crystal & space group & case & functional & remark & result \\
\hline
an O vacancy near the interface of amorphous Al2O3 on amorphous InGaZn4O7 & - & 0.1 Å into the amorphous Al2O3 from interface 1, at a site bonded to 2 Al + 2 Zn & TASK & one site in one model; shallow levels aren't counted; a nearby site is lower; a lower state of another sort isn't counted; a lower structure may be missing & stable charge state q at E_F = E_V (amorphous InGaZn4O7) 2 e; stable defect charge for the Fermi level at the bottom of the conduction band of amorphous InGaZn4O7 0.00 e \\
pristine RuAl(110) & - & F atom (bonded to W) of intact adsorbed WF6, adsorbed at a surface density of 1.00 × 10¹⁴ per cm² & r²SCAN ΔSCF on r²SCAN+rVV10 geometries & its lab check passed, but had no case like this; partly dissociated, with a bond stretched by over 18%; at best metastable, as a reacted form is lower & F 1s XPS peak position on a Fermi-referenced binding-energy scale calibrated with one measured line 683.56 eV \\
a-Al2O3 on a-In3GaZn2O8 & - & Zn atom (bonded to 4 O at 1.93 to 2.03 Å; 2.4 Å from the defect's centre; 1.9 Å into the amorphous In3GaZn2O8 from the interface) at an O vacancy with added 2 H (charge +4; 2.0 Å into the amorphous In3GaZn2O8 from the interface) in a stack & HSE06 & one small model of the interface; includes a wider rearrangement of the stack; the passivant doesn't stay bonded at the defect & q_IAO(Zn) in the ground state 1.51 e \\
BBr3 in the solid state & - & molecular crystal, space group P63/m, Z = 2 in the primitive cell & PBE0-D4//rev-vdW-DF2 & the same calculation in rev-vdW-DF2 missed its lab check on differences between like compounds & sublimation energy excluding zero-point and thermal contributions 54.7 kJ/mol; latent heat of sublimation at 298 K 49.8 kJ/mol; D4 London dispersion contribution to the sublimation energy (no vibrations) 58.9 kJ/mol \\
IrAl (100) surface & Pm-3m & outer planes as cut: Al/Ir/Al/Ir at depths of 0.0/1.5/3.0/4.5 Å & optB88-vdW//rev-vdW-DF2 & not checked against measurements & specific surface energy (at mid-range chemical potentials) 2.60 J m⁻² \\
gaseous SiHF2Cl & - & name: chlorodifluorosilane & ωB97X-D3(BJ) & - & Hirshfeld charge of the silicon atom 0.51 e; Hirshfeld charge of the hydrogen atom -0.05 e; q_Hirshfeld per F atom -0.19 e; Hirshfeld charge of the chlorine atom -0.09 e \\
H-capped Si(100)-(2×1) dimer surface, one H per dimer atom, after Cl substitution of 6.8 H per square nanometre & - & periodic surface cell, 1.18 nm² in area & r²SCAN+rVV10 & this method missed its lab check on level shifts & valence band maximum of the slab relative to vacuum -6.19 eV; LUMO energy of the slab with respect to the vacuum level -4.91 eV \\
Ta(NH2)Cl4 on N-terminated ε-TaN(10-11) & - & - & r²SCAN+rVV10//rev-vdW-DF2 & the same calculation in rev-vdW-DF2 missed its lab check; a bond is so stretched that an adsorbate may be little more than its pieces; some starts fell apart, so it may be short-lived & E_f (vs. Ta(s), HCl(g), NH3(g), H2(g)) -8.95 eV \\
pseudomorphic Cu overlayer on Ta(110) & - & - & r²SCAN+rVV10 & this method missed its lab check on wetting & layer 1 addition energy per atom, relative to the equilibrium bulk metal (negative: wets) -0.15 eV; layer 2 addition energy per atom, relative to the equilibrium bulk metal 0.20 eV; layer 3 addition energy per atom, relative to the equilibrium bulk metal 0.43 eV; excess surface energy of the monolayer-covered substrate over the bare substrate, bulk-metal reference -0.31 J m⁻²; E_b(1 ML) = (E_slab + N E_atom − E_ML/slab)/N 4.28 eV; first-monolayer subsurface energy relative to the surface overlayer, per atom (negative if burial is favoured) 0.97 eV \\
As-site-doped InAs (F-43m) with 5.6×10²⁰ Ge atoms per cm³ (3.12% of that sublattice) & - & ordered neutral dopants, r2SCAN+rVV10 lattice parameters of the pristine host, spin-orbit coupling neglected & r2SCAN & not checked against measurements & hole Fermi energy (E_v − E_F) with the acceptors replaced by host atoms and their holes compensated by jellium 0.181 eV \\
polar orthorhombic (Pca21) ZrO2 with In on 12.5% of the cation sites and Nb on 12.5% of the cation sites & - & stress-free, one quasi-random Zr24In4Nb4O64 cell, uniform polarization reversal with the polar and spacer layers swapping roles & HSE06 on r²SCAN+rVV10 geometries & not checked against measurements & barrier height for polarization switching 32.7 meV per formula unit \\
reaction MoHCp2* → MoCp2* + H* on Mo/N-terminated β-Mo2N(001) & - & - & rev-vdW-DF2 & - & Mo-H bond length in the transition state (breaking bond) 2.79 Å; absolute value of the transition-state imaginary frequency, frozen slab 227 1/cm; q_ads(TS), net Bader charge -1.14 e; ZPE correction to the forward barrier -0.06 eV \\
gas-phase reaction In(OEt)3 → In(OH)(OEt)2 + C2H4 & - & - & r²SCAN-D4//PBE0-D3(BJ) & not checked against measurements & enthalpy of reaction at 298 K 60.8 kJ/mol \\
H⁻ formation from gas-phase TaH2F⁻ by neutral loss of TaHF & - & - & ωB97M-V//ωB97X-D3(BJ) & not checked against measurements; a ground state's spin is unsure & dissociation energy D_0 3.23 eV \\
unsupported 6-cation-layer HfO2 (001) slab cleaved from the monoclinic P21/c phase & - & 2 × (O → NH) per face per cell, cell area 26 Å² & r²SCAN+rVV10 & not checked against measurements & layer-averaged cation Bader charge (cation layer 1 from the surface, mean of top and bottom) 2.51 e; layer-averaged cation Bader charge (cation layer 2 from the surface, mean of top and bottom) 2.62 e; layer-averaged cation Bader charge (cation layer 3 from the surface, mean of top and bottom) 2.65 e \\
fluorite-type PtGa2 & Fm-3m & (110) top surface, current in that plane and perpendicular to [1-10], single crystal with fully diffuse surfaces & r²SCAN + a Boltzmann size-effect model & not checked against measurements; its bulk resistivity comes from a calculation that missed its lab check & square-wire resistivity at 295 K and 5 nm linewidth 27.6 μΩ cm; square-wire resistivity at 295 K and 10 nm linewidth 19.2 μΩ cm; square-wire resistivity at 295 K and 20 nm linewidth 14.7 μΩ cm \\
alpha-Al2O3 & R-3c & Cl on O's site next to a vacancy of O, charge 0, spin 1/2, about C1 symmetry, nucleus: O with 3 Al at 1.78 to 1.86 Å, 2.56 Å from the atom with the most spin & r²SCAN on HSE06 geometries & - & ¹⁷O quadrupole coupling constant 3.23 MHz; atomic spin population (Voronoi partitioning) 0.057 electrons \\
a parallel bilayer of ZrSe2 sliding from AbC AbC to AbC BcA stacking & - & sites lettered from the bottom, anions in capitals & r²SCAN+rVV10 & not checked against measurements & interlayer binding energy (in AbC AbC stacking) 17.78 meV/Å²; sliding barrier (out of AbC AbC stacking) 31.68 meV per unit cell; sliding barrier per area (out of AbC AbC stacking) 2.544 meV/Å²; sliding barrier (out of AbC BcA stacking) 3.50 meV per unit cell; peak interlayer shear stress (out of AbC AbC stacking) 464 MPa \\
amorphous multicomponent oxide with In, Ga and Zn cations in a mole ratio of 1:2:1 & - & In atom (bonded to 5 O; 3.77 Å from the defect) at an O vacancy holding one H (charge +1; as H on metal; the missing O was bonded to 1 Ga and 3 Zn; nearest metals Zn at 1.7 Å, Zn at 1.9 Å, Zn at 2.1 Å, Ga at 2.7 Å and In at 3.5 Å) & r2SCAN & such values missed their lab check, which had only other elements; a learned potential made the glass & ¹¹⁵In quadrupolar coupling constant C_Q -123 MHz; asymmetry parameter η of the electric field gradient tensor 0.30 \\
non-crystalline InGaZnO4 & - & O atom (bonded to 1 In and 2 Ga; 3.84 Å from the defect) at interstitial H (charge -1; as a hydroxyl; nearest metals Zn at 2.4 Å, Zn at 2.5 Å, Ga at 2.5 Å, Ga at 2.5 Å and In at 2.8 Å) & HSE06 on r²SCAN geometries & such values missed their lab check; a learned potential made the glass; metals trap two of the electrons, and in HSE06 such forms are almost never as stable as charge +1 & NQCC C_Q for ¹⁷O 4.64 MHz \\
the gas-phase dissociative electron attachment e⁻ + (SiMeCl2)2 → CH3SiClSiCl2CH3⁻ + Cl & - & parent molecule: 1,1,2,2-tetrachloro-1,2-dimethyldisilane & PBE0-D3(BJ)//ωB97X-D3(BJ) & not checked against measurements & E_th (thermochemical, 0 K) 2.44 eV \\
non-crystalline Ga2O3 & - & H atom (neighbours Ga at 1.69 Å (which has 4 O), Ga at 1.69 Å (3 O); nearest O at 2.52 and 2.60 Å) at an O vacancy holding one H (charge 0; as H on metal; the missing O was bonded to 3 Ga; nearest metals Ga at 1.7 Å, Ga at 2.0 Å, Ga at 2.2 Å, Ga at 3.0 Å and Ga at 3.4 Å) & r2SCAN & not checked against measurements; a learned potential made the glass; this form is never the stable one in HSE06 & ¹H Fermi contact hyperfine coupling 119 MHz; A_min(¹H) (hyperfine principal value of smallest magnitude) 108 MHz; ¹H hyperfine interaction along the principal axis of second-strongest coupling 109 MHz; ¹H A-tensor principal value (largest by absolute value) 140 MHz \\
scandium-doped GaN, hexagonal BN-like polymorph with planarity enforced, 33.3% cation-site doping & - & -2% biaxial strain relative to the wurtzite phase's (0001) plane, one Ga32Sc16N48 SQS cell & HSE06 on r²SCAN+rVV10 geometries & not checked against measurements & film energy relative to the wurtzite-type film 451.2 meV per formula unit \\
quartz (silica) & P3221 & Sn_Si–O_i center, charge +1, spin 1/2, about C1 symmetry, nucleus: Si with 4 O at 1.61 to 1.62 Å, 3.67 Å from the atom with the most spin & HSE06 & the isotropic part lacks core polarization & isotropic hyperfine constant a(²⁹Si) 0.27 MHz; b(²⁹Si) (A∥ = a + 2b) -0.27 MHz \\
clean Ru(0001) & - & reaction AlMe3 → C3H8Al* + H* (by C-H scission; AlMe3 = trimethylaluminium) at a full inhibitor layer of butanethiol (bound by BuSH → C4H9S* + ½ H2; 5.7 per nm²), surface cell area 1.57 nm², p = 10 Pa & transition-state theory on rev-vdW-DF2//r²SCAN+rVV10 & not checked against measurements; a higher saddle may lie on the way; from a constrained structure, not a true saddle; other bonds change too; the inhibitors move aside, over an unknown barrier; the top may be a constrained point on the way into the layer; with estimated vibrations & log10 of the first-order rate constant for reaction of the adsorbed species, in s⁻¹, at 250 °C -15.4 \\
aqueous equilibrium [HfCl2(H2O)5]²⁺ + Cl⁻ ⇌ [HfCl3(H2O)5]⁺ & - & - & ωB97M-V/SMD//B3LYP-D4 with 12 explicit outer waters plus a DLPNO-CCSD(T) correction found without them & the same calculation in ωB97M-V/SMD missed its lab check; the method's mean absolute error on like measurements is 2.3 log units & log₁₀ K_bind (25 °C) -5.6 \\
Ti_In with added H near the a-HfO2/a-In3GaZn2O8 interface & - & 3.1 angstroms inside the In3GaZn2O8 (amorphous) from interface 1 & HSE06 & one site in one model; not checked against measurements & H dissociation energy to interstitial H 6.3 Å into a-In3GaZn2O8, E_F at the VBM of a-In3GaZn2O8 -0.28 eV; E_b (positive if bound) vs. interstitial H 6.3 Å into amorphous In3GaZn2O8, E_F at mid-gap of amorphous In3GaZn2O8 -0.28 eV; binding energy (positive if bound) relative to interstitial H 6.3 Å into the amorphous In3GaZn2O8, Fermi level at the CBM of amorphous In3GaZn2O8 -0.28 eV \\
aqueous cleavage of the Si-Si bond of Si(SiH3)(PH2)(OH)-SiH3 (a cluster model of silicon with phosphorus) by water & - & associative pathway in pure water, 3 extra explicit H2O & r²SCAN-D4/SMD//B3LYP-D4 & this method missed its lab check; the change with temperature is unreliable & base-10 logarithm of the per-bond Eyring rate (s⁻¹) in neat water at 80 °C -4.0; base-10 logarithm of the per-bond Eyring rate (s⁻¹) in neat water at 160 °C -2.5 \\
the gas-phase dissociation La(iPrCp)3⁻ (rearranged) → La(iPrCp)2⁻ + iPrCp & - & - & ωB97M-V//ωB97X-D3(BJ) & not checked against measurements; a ground state's spin is unsure; spin-contaminated & dissociation energy D_0 4.36 eV \\
clean W(110) surface after uptake of 1.2 O atoms/nm² & - & removal of one surface atom as W(g), periodic surface cell, 0.85 nm² in area & rev-vdW-DF2//r²SCAN+rVV10 & not checked against measurements; an upper bound & minimum removal energy over the sites sampled, any ligands coming from the surface 9.94 eV \\
isolated Au atom on suspended defect-free single-layer 2H-MoS2, strained 6% biaxially in tension & - & - & RPBE on r²SCAN+rVV10 geometries & the same calculation in r2SCAN+rVV10 missed its lab check & adsorption energy at the most stable site, relative to the isolated atom (positive = bound) 0.31 eV; energy of the transition state for crossing the sheet, with the free atom as zero 2.11 eV \\
hydrogen-terminated germanium (100)-(2×1) with one hydrogen atom at each end of every dimer & - & band of the Ge-Cl stretch of Cl bonded to Ge (one mode per cell) at the reacting site after the step Ge-H* + HfCl4 → Ge-Cl* + HfHCl3, computational cell 1.3 nm² in area & PBEsol & not checked against measurements; the product may have lower forms; rough, from few k-points & IR intensity per cell summed over both in-plane directions 15 km/mol \\